* cubic InP (F-43m), point defect Ru_In, most stable geometry for each charge state: DFT-HSE06 lowest principal value of the elastic dipole (positive if it expands the crystal) (charge 0) -9.7 eV, middle principal value of the elastic dipole (positive if it expands the crystal) (charge 0) -9.2 eV, highest principal value of the elastic dipole (positive if it expands the crystal) (charge 0) -3.7 eV
* 2×1-reconstructed Si0.5Ge0.5(100) surface, one Cl per dimer atom, etch step (*Ge)(*Si)GeCl2 + Cl(g) → (*Si)GeCl3 + *Ge• (Cl• breaking the Ge-Ge back bond; once the site has reacted with 1 Cl2), at a site where one Ge atom starts bonded to Cl at 2.18, Cl at 2.27, Si at 2.44, Ge at 2.53 Å, 1.22 nm² cell: HSE06-D3(BJ)//r2SCAN+rVV10 with a ωB97M-V cluster correction (remark: r2SCAN+rVV10 missed its lab check on barriers; includes the strain of a crowded layer; one random arrangement of the alloy; semilocal DFT tends to lower or remove radicals' barriers; the saddle may be that of another motion) activation barrier (from the adsorbed state) 0.10 eV, reverse barrier 1.94 eV
* H-passivated 4H-SiC(000-1), one H per surface C, after H→I exchange of 9.2 atoms per nm², reaction H(surface) + 1/2 I2(g) → I(surface) + 1/2 H2(g), 0.98 nm² surface cell: RPBE//r2SCAN+rVV10 (remark: r2SCAN+rVV10 missed its lab check on metals; on the hexagonally stacked one of this polytype's two terraces; this coverage is unstable against its neighbours, or a lower structure was missed) mean reaction energy (from zero up to this coverage) 2.18 eV
* BAs (F-43m) with Ge on 3.12% of the As sites (1.1×10²¹ cm⁻³), periodic array of neutral dopants, at the undoped r2SCAN lattice, no spin-orbit coupling: TASK on r2SCAN geometries (remark: not checked against measurements) Fermi level below the valence band edge 0.427 eV, Fermi level below the conduction band edge 1.933 eV
* MgZnO2 (Pmc21) with Si on 3.12% of the Zn sites (6.6×10²⁰ cm⁻³), ordered alloy, periodic array of neutral dopants, at the undoped r2SCAN lattice, no spin-orbit coupling: DFT-r2SCAN (remark: not checked against measurements) shift on doping of the lowest level into which the valence band edge splits -0.144 eV, spectral weight of the lowest level into which the valence band edge splits 8 %, shift on doping of the second-lowest level into which the valence band edge splits -0.072 eV, spectral weight of the second-lowest level into which the valence band edge splits 26 %, shift on doping of the third-lowest level into which the valence band edge splits 0.074 eV, spectral weight of the third-lowest level into which the valence band edge splits 56 %
* t-phase ZrO2 (space group P42/nmc) with 6.25 cation% Sr and 12.5 cation% Nb, cell and ions relaxed to zero stress, single Zr26Nb4Sr2O64 SQS cell: DFT (LDA) (remark: not checked against measurements) mean optical permittivity 5.70
* shorted FeCAP made of (001)-oriented Pca21 ZrO2 and (111)-oriented, titanium-terminated TiN electrodes, 8 cation planes thick, rock-salt TiN strained to fit the film, abrupt single-domain model, polarization counted from cubic fluorite, with 1/2 F added for each outermost cation at its top interface, polarized away from the top interface: r2SCAN+rVV10 (remark: not checked against measurements; a band edge is near the Fermi level in r2SCAN+rVV10, so carriers may spill into the film) out-of-plane polarization in the film's middle as a share of the bulk's 88 %
* surface reaction HCHO_ads → HCO_ads + H_ads on Mo(110) with 10.7 × 10¹⁴ cm⁻² of preadsorbed F, surface cell area 1.12 nm²: harmonic transition-state theory on optB88-vdW//rev-vdW-DF2 (remark: the same calculation in rev-vdW-DF2 missed its lab check on clean surfaces' barriers; the layer rearranges into a higher form than its reference, and a lower one may exist; the layer has a lower arrangement that the search missed) log10 of the forward rate constant in s⁻¹ (200 °C) 9.2, log10 of the forward rate constant in s⁻¹ (300 °C) 9.9, log10 of the forward rate constant in s⁻¹ (400 °C) 10.4, log10 of the backward rate constant in s⁻¹ (300 °C, per site at unit coverages) 5.1
* 8-formula-unit BaTiO3 perovskite supercell with 1 La substituted for Ba and 1 Ga for Ti, one SQS supercell relaxed to zero stress, R3m symmetry, apc ≤ bpc ≤ cpc, monodomain, fixed-strain response at T = 0 K: DFT-PBEsol (remark: the same calculation in r2SCAN+rVV10 missed its lab check; the cell is polar, so this may be a frozen ferroelectric's response) lowest principal static permittivity 53.2, middle principal static permittivity 98.2, highest principal static permittivity 98.2
* the reaction CH2NCH2* → CH2NCH* + H* on Pt(111): harmonic transition-state theory on rev-vdW-DF2 (remark: this method missed its lab check on barriers) log10 of the forward rate constant in s⁻¹ (200 °C) 6.2, log10 of the forward rate constant in s⁻¹ (300 °C) 7.5, log10 of the forward rate constant in s⁻¹ (400 °C) 8.4, log10 of the backward rate constant in s⁻¹ (300 °C, per site at unit coverages) 5.3
* amorphous Al2O3/monolayer MoS2 stack, O dangling bond (backed by two Al) (charge 0; spin moment 1 μB; 1.7 Å into the amorphous Al2O3 from the interface; nearest its centre are O at 0.0 Å, Al at 1.8 Å and Al at 1.9 Å) in a stack: PBEsol on HSE06+D3(BJ) geometries (remark: atoms' shifts narrowly missed their lab check; one small model of the interface) initial-state O 1s binding-energy shift caused by the defect (one atom 4.0 Å from the defect's centre) 0.06 eV, initial-state Al 2p binding-energy shift caused by the defect (one atom 4.0 Å from the defect's centre) -0.12 eV, initial-state Al 2p binding-energy shift caused by the defect (one atom 4.1 Å from the defect's centre) 0.08 eV, initial-state O 1s binding-energy shift caused by the defect (one atom 4.2 Å from the defect's centre) -0.07 eV
* α-Al2O3 (R-3c), point defect Ta_i, charge +2, spin 1/2, about Ci symmetry, nucleus: Ta with 6 O at 2.08 to 2.11 Å and 2 Al at 2.33 Å, part of the defect and with the most spin: r2SCAN on HSE06 geometries (remark: this charge is never the stable one) net spin on the atom (in its Voronoi cell) 0.677 electrons
* HfO4Si (I41/amd), nearest-neighbor Ti_Hf–v_O pair, charge +1, spin 1/2, about Cs symmetry, nucleus: Ti with 7 O at 2.02 to 2.50 Å, part of the defect and with the most spin: DD-PBE0 on HSE06 geometries (remark: transition-metal guests' couplings missed their lab check; much of the isotropic part may be the PAW potential's error; the orbital term is left out, and may be large) isotropic ⁴⁷Ti hyperfine coupling a 46.5 MHz
* substitutional Ti on Si sites at the (101) twin boundary of MnP-type NiSi, one segregated atom for every 1.01 nm² of boundary: DFT-r2SCAN (remark: not checked against measurements) segregation energy from a substitutional site in bulk NiSi (negative if bound) (most stable site) -1.03 eV
* amorphous SiO2 surface carrying 4.1 × 10¹⁴ OH/cm², band of the symmetric Si-Cl stretch of Cl bonded to Si (one mode per cell) at the reacting site after the step O-H* + SiHCl3 → O-SiHCl2* + HCl, cell area 1.5 nm²: DFT-PBEsol (remark: such values missed their lab check in r2SCAN+rVV10; one small patch, and a learned potential made the glass; the product may have lower forms; less sure, as it couples to atoms that were held) harmonic wavenumber 491 cm-1
* bare β-Ga2O3(010), surface Ga atom (bonded to 3 O, and to Cl of the adsorbate; 0.1 Å below the adsorbate-free surface's top heavy atom; one of 2 alike) beside reacted MoO2Cl2 (split into ClMoO2 (on Ga and O) and Cl (on Ga)), coverage 0.73 per nm²: r2SCAN on r2SCAN+rVV10 geometries (remark: the surface is metastable, as it has a lower form; other products may be lower) Bader charge of Ga (ground state) 1.83 e, Bader charge of Ga (with the core hole, counting its charge) 2.16 e, range of the initial-state Ga 2p3/2 shifts over the like atoms (highest less lowest) 0.37 eV
* N at a subsurface interstitial site of the C54-phase TiSi2(131) surface terminated by both Si and Ti, axes a < b < c, the most weakly bound atom of an adsorbed layer of 9.5 N atoms/nm² (7 per cell), with the others left on the surface, most stable site up to 2.15 Å deep: rev-vdW-DF2 (remark: the layer reconstructs the surface, and other reconstructions may be lower) largest displacement of a host atom (in the cell, from all its N atoms together) 1.65 Å, strain energy of the host lattice (in the cell, from all its N atoms together) 4.69 eV
* B–O bond scission by H3PO4(aq) in the B(OH)2-OSi(OH)3 cluster model of borosilicate glass, extra explicit waters: 6, etchant: 1 M, mechanism: associative: PBE0-D3(BJ)/SMD//B3LYP-D4 (remark: this method missed its lab check) Gibbs energy barrier at 25 °C (largest rise from the reactants or any minimum reached first) 55.8 kJ/mol, log10 of the Eyring rate per bond in s⁻¹ (25 °C, 1 mol/L of etchant) 3.0
* bare bixbyite In2O3(111), reacted ZrCl4 (split into Cl3Zr (on In and O) and Cl (on In)), coverage 0.56 per nm²: r2SCAN on r2SCAN+rVV10 geometries (remark: other products may be lower) shift of the vacuum level by the adsorbate (relative to the adsorbate-free surface) 0.77 eV
* bulk NiF2 crystal (P42/mnm), etch reaction NiF2(s) + HNMe2(g) → NiF(NMe2)(g) + HF(g): rev-vdW-DF2//r2SCAN+rVV10 (remark: only r2SCAN+rVV10 has a lab check's verdict) overall reaction energy per atom removed 2.44 eV
* CaTiO3 perovskite (1 Zn_Ti + 1 O vacancy per 8 f.u.), most favorable arrangement found, cell and ions relaxed, space group P1, referred to pseudo-cubic axes a ≤ b ≤ c: PBEsol on r2SCAN+rVV10 geometries (remark: not checked against measurements) mean Born effective charge of Ca along a 2.38 e, mean Born effective charge of Ca along b 2.54 e, mean Born effective charge of Ca along c 2.40 e, mean Born effective charge of Ti along a 6.50 e, mean Born effective charge of Ti along b 6.16 e, mean Born effective charge of Ti along c 6.44 e
* wurtzite ZnO (P63mc), Te on O's site, charge +1, spin 1/2, about C1 symmetry, nucleus: Zn with 3 O at 1.93 to 1.94 Å and 1 Te at 2.53 Å, 2.53 Å from the atom with the most spin: PBEsol on HSE06 geometries quadrupole coupling eQVzz/h of ⁶⁷Zn 32.6 MHz, net spin on the atom (in its Voronoi cell) 0.038 electrons
* freestanding GeO2 thin film with (100) surfaces and 12 cation layers derived from the orthorhombic α-PbO2-type structure (Pbcn), indexed with a = 4.3 Å, b = 5.3 Å, c = 4.8 Å, no adsorbates: r2SCAN+rVV10 (remark: not checked against measurements) surface stress along the cell's 4.77 Å edge (positive if tensile) -4.53 N/m, surface stress perpendicular to the cell's 4.77 Å edge (positive if tensile) -1.93 N/m, magnitude of the shear surface stress along the cell's 4.77 Å edge 0.00 N/m
* rutile SnO2 (P42/mnm), Co on Sn's site, neutral, 1 unpaired electron, 1e20 defects/cm³, averaged over directions: HSE06 (partly with r2SCAN force constants) + T-matrix and Boltzmann transport (remark: the same calculation in r2SCAN missed its lab check; leaves out scattering by the defect's spin or reorientation) lattice thermal conductivity at 300 K (with only the defect's mass change) 43.6 W/(m K), lattice thermal conductivity at 300 K (with only the defect's force-constant change) 41.7 W/(m K)
* reaction Si3H8* → SiH3SiH2SiH2* + H* on Si-terminated NbSi2(10-12) precovered with 3.9 N(CH3)2 per nm², surface cell area 1.53 nm²: optB88-vdW//rev-vdW-DF2 (remark: the same calculation in rev-vdW-DF2 missed its lab check on clean surfaces' barriers; the surface itself rearranges; the layer rearranges into a higher form than its reference, and a lower one may exist; it binds differently on the clean surface) energy of the transition state less that on the clean surface, both relative to the gas 0.93 eV
* gaseous Hf(O)H, name: hydridooxohafnium: B2GP-PLYP-D3(BJ)//ωB97X-D3(BJ) (remark: this method's mean absolute error is over its lab check's limit) adiabatic electron affinity 1.42 eV
* interstitial Hf in a-SiN:H with 20 at.% H, in charge state +1, EF = (E_VBM + E_CBM)/2, averaged over the most favourable site per cell: DFT-r2SCAN (remark: not checked against measurements; the glass is a bond-switching model; charge or spin leaves the guest in some cells; the glass settled further in some cells) solution energy (against bulk Hf) 0.72 eV, solution energy (against a free Hf atom) -5.64 eV
* bare W(110), band of the symmetric W-O stretch of O bonded to Mo and two W (mixed with the Mo-O stretch of O bonded to Mo and two W; one mode per cell) at the reacting site after the step MoO2Cl2 → MoO2Cl* + Cl*, 1.1 nm² cell: r2SCAN+rVV10 (remark: such values missed their lab check in r2SCAN+rVV10; the product may have lower forms) harmonic wavenumber 441 cm-1
* amorphous InGaZnO4 cooled from the melt at 3 K/ps, O atom (bonded to 1 In, 1 Ga and 2 Zn; to 2 In, 1 Ga and 1 Zn without the defect; 3.39 Å from the defect) at an O vacancy (charge 0; the missing O was bonded to 2 In and 2 Zn; nearest metals In at 1.9 Å, In at 1.9 Å, Zn at 2.2 Å, Zn at 2.3 Å and Ga at 3.4 Å): DFT-r2SCAN (remark: not checked against measurements; a learned potential made the glass; with the core hole its sign may differ) initial-state O 1s binding-energy shift (relative to its element's mean in the defect-free film) -0.18 eV, initial-state O 1s binding-energy shift (relative to the same atom without the defect) -0.34 eV
* wurtzite GaN (P63mc), Mn on Ga's site next to interstitial Li, charge 0, spin 5/2, about Cs symmetry, nucleus: Ga with 4 N at 1.90 to 2.02 Å and 1 Li at 2.33 Å, 3.42 Å from the atom with the most spin, mean of 2 alike: DFT-HSE06 quadrupole coupling eQVzz/h of ⁶⁹Ga 24.7 MHz, field-gradient asymmetry η 0.80, net spin on the atom (in its Voronoi cell) 0.008 electrons, net s spin on the atom (in its PAW sphere) 0.003 electrons, net p spin on the atom (in its PAW sphere) 0.004 electrons, net d spin on the atom (in its PAW sphere) 0.002 electrons
* bare p(2×2) buckled-dimer (100) surface of germanium modified by adding 1.6 bromine atoms per square nanometer, recoil ejection of GeBr from the surface, whole GeBr group kicked along the outward surface normal, 3 Ge–Ge bonds to the surface, group's Ge atom 2.18 Å below the topmost atom, 1.28 nm² cell, 0 K: r2SCAN+rVV10 on r2SCAN geometries (remark: the same calculation in r2SCAN missed its lab check on differences between elements' cohesive energies) frozen-atom removal energy (to take neutral GeBr far away with every atom frozen) 4.86 eV
* O vacancy near the interface of SiO2 on Si3N4 (model 2), z = 3.2 Å into a-SiO2 (z = 0 at interface 1), bonding neighbors: 2 Si: HISS (remark: one site in one model; one charge is only metastable; the same calculation in HSE06 missed its lab check) transition level above valence band of amorphous Si3N4 (+1/0) -0.17 eV